Simulation summary

| crystal | space group | system | functional | result |
|---|---|---|---|---|
| C12H8FeN10(001) surface | C2/m, No. 12 | H-terminated, with N beneath | r²SCAN+rVV10 | surface relaxation Δz of the outer H atoms (relative to the slab center, outward positive) -0.06 Å |
| orthorhombic barium difluoride | Pnma, No. 62 | electron self-trapping | r²SCAN | polaron stabilization energy 0.57 eV; level position below the CBM 2.30 eV; distortion energy E_dist 1.73 eV |